Computed values

According to r²SCAN, the (10-10) Sc<sub>3</sub>Ir<sub>2</sub>Co surface (P-3m1) (3.9 Å slab) has a calculated band gap of 0.00 eV.
At the r²SCAN level, La-site Zr (Zr<sub>La</sub>) in LaCuO<sub>3</sub> (Ama2) (1-in-8 replacement) shows a net spin moment of the cell of 1 μB and a largest spin moment on one atom of 0.275 μB.